InMg₃Pd₃ [R-3m], Au_Pd defect, substituted fraction x = 1/12; optB86b-vdW; DOS within ~0.4 eV of E_F: 0.368 states/eV per atom
Hf2TiVO8 [Pmmm]; r²SCAN-L; DOS within ~0.4 eV of E_F: 0.117 states/eV per atom; spin polarisation in the vicinity of the Fermi level: 97.96 %; maximum local spin moment: 1.004 μB
HfNbSi₆Ti [Cm], V_Si (q = 0) defect (next to 4 Hf, 1 Nb and 4 Si), 36 atoms/cell; HSE06; DOS within ~0.4 eV of E_F: 0.475 states/eV per atom
RhSiTi [Pnma]; TM; DOS within ~0.4 eV of E_F: 0.717 states/eV per atom
AgCoHf₄ [P4/mmm], Cd_Ag defect, substituted fraction x = 1/4; LDA; DOS within ~0.4 eV of E_F: 0.763 states/eV per atom; M_tot per cell: 0.003 μB; maximum local spin moment: 0.000 μB
Ir₃O₈Ru [Immm], Ru_Ir (q = 0) defect (site 2 of 2), 24 atoms/cell; r2SCAN; DOS within ~0.4 eV of E_F: 0.467 states/eV per atom
YNb2Fe2 [I4/mmm], neutral N interstitial, 25-atom cell; HSE06; DOS within ~0.4 eV of E_F: 0.514 states/eV per atom
ruthenium, Au_Ru defect, substituted fraction x = 1/36; HSE06; DOS within ~0.4 eV of E_F: 0.599 states/eV per atom
dihafnium silicide [I4/mcm]; r²SCAN+rVV10; DOS within ~0.4 eV of E_F: 0.390 states/eV per atom
FeMoV₂ [P4/mmm]; PBEsol; DOS within ~0.4 eV of E_F: 0.869 states/eV per atom
NbSe₆Zr₂, Te_Se defect (next to 1 Nb and 2 Zr) in a sheet, substituted fraction x = 1/18; MS0; DOS within ~0.4 eV of E_F: 0.422 states/eV per atom
CrN₆Ti₃Zr₂ [Amm2]; PBEsol; DOS within ~0.4 eV of E_F: 0.392 states/eV per atom; spin polarisation in the vicinity of the Fermi level: 0.88 %; maximum local spin moment: 2.125 μB
Pt₃S₂Se₃Te [Cm]; vdW-DF-C09; DOS within ~0.4 eV of E_F: 0.225 states/eV per atom
γ-Nb4N3 [I4/mmm]; PBEsol+SOC; DOS within ~0.4 eV of E_F: 0.405 states/eV per atom
Ca6Sb5P [P31m]; r2SCAN; DOS within ~0.4 eV of E_F: 0.124 states/eV per atom; enthalpy of mixing ΔH_mix from the P-62m end members CaP and CaSb: 30.11 meV per atom
As₃Ca₂Mg₅N₂ [I4/mmm], V_Ca (q = 0) defect, 24 atoms/cell; r2SCAN; DOS within ~0.4 eV of E_F: 0.571 states/eV per atom
PPd₆Sn₂ [P31m], Cᵢ (q = 0) defect, 27 atoms/cell; r²SCAN+D3(BJ)-ATM+SOC; DOS within ~0.4 eV of E_F: 0.333 states/eV per atom
Fe₉ScW₂ [R-3m]; PBEsol (remark: doubtful: the average over energy may be far from the value at the Fermi level itself, and can even change the other way); DOS within ~0.4 eV of E_F: 1.262 states/eV per atom
CuLa₄O₇ [C2/m]; r²SCAN+SOC; DOS within ~0.4 eV of E_F: 0.060 states/eV per atom
AsAuTe [Pnma], Asᵢ (q = 0) defect, 24 atoms/cell; SOGGA; DOS within ~0.4 eV of E_F: 0.325 states/eV per atom
LiO₉Ru₂Sr₃ [P-3], Hᵢ (q = 0) defect, 45 atoms/cell; HSE06 (remark: doubtful: the cells may be in different spin or electronic states, so their differences needn't come from the stated change); DOS within ~0.4 eV of E_F: 0.254 states/eV per atom
Al₄Ba₂GaSi₃ [P-4m2], Ga_Al (q = 0) defect (site 2 of 3), 30 atoms/cell; r2SCAN; DOS within ~0.4 eV of E_F: 0.323 states/eV per atom
IrIn8O8 [I4/mmm], Pb substituting for In (site 2 of 2), 1 in 16; r2SCAN; DOS within ~0.4 eV of E_F: 0.239 states/eV per atom; spin polarisation in the vicinity of the Fermi level: -12.17 %; M_tot per cell: 0.938 μB; maximum local spin moment: 0.036 μB
Ca₂Co₄Ga₅Ge [Cm], near configuration; r2SCAN; DOS within ~0.4 eV of E_F: 0.598 states/eV per atom; pair binding energy (negative = bound): -0.098 eV
NiPd₃Sb₈ [R-3]; TM; DOS within ~0.4 eV of E_F: 0.365 states/eV per atom
Ga₃Sr₂ [Cmcm]; AM05; DOS within ~0.4 eV of E_F: 0.598 states/eV per atom
Nb3Au [Pm-3n]; HSE06; DOS within ~0.4 eV of E_F: 1.043 states/eV per atom
Ni [Fm-3m], Sb substituting for Ni, 1 in 27; r2SCAN; DOS within ~0.4 eV of E_F: 1.170 states/eV per atom; spin polarisation in the vicinity of the Fermi level: -71.91 %; maximum local spin moment: 0.814 μB
Hf₃N₈NbZr₃ [R-3m]; optB86b-vdW; DOS within ~0.4 eV of E_F: 0.311 states/eV per atom
TiNbCAs [P63mc], neutral Nb vacancy, 32-atom cell; r2SCAN; DOS within ~0.4 eV of E_F: 0.401 states/eV per atom
Pt₂SSe₃ [P3m1]; rev-vdW-DF2; DOS within ~0.4 eV of E_F: 0.278 states/eV per atom
AlGa₄Pd [I4/mcm], Ga_Pd (q = 0) defect, 24 atoms/cell; PBEsol (remark: doubtful); DOS within ~0.4 eV of E_F: 0.292 states/eV per atom